Computed values

SnSi3 (space group Pmn21), (100) surface, 10.1 Å film, hydrogen-capped
functional: BLYP
ionization energy: 4.47 eV

Li2VO3 (space group Cc), (010) surface, 4.2 Å film
functional: PBE+U
ionization energy: 3.88 eV

(11-20) MgHg2S2Se surface (space group P3m1, no. 156), 8.4 Å film
functional: DFT (PBEsol)
ionization energy: 5.75 eV

Ba2TiO4 (space group I4/mmm), (001) surface, 13.5 Å film
functional: HSE06 hybrid DFT
ionization energy: 4.15 eV

(11-20) SrCdF4 surface (space group R-3m, no. 166), 7.9 Å film
functional: HSEsol
ionization energy: 8.18 eV

perovskite MgGeO3 (space group Pnma), (001) surface, 9.9 Å film
functional: r2SCAN meta-GGA
ionization energy: 7.10 eV

Sb2Se2Te (space group R3m), sheet, 2 layers
functional: r2SCAN+rVV10
remark: doubtful
ionization energy: 5.61 eV

CdCl2 (space group R-3m), sheet, 4 layers
functional: DFT-LDA
ionization energy: 8.20 eV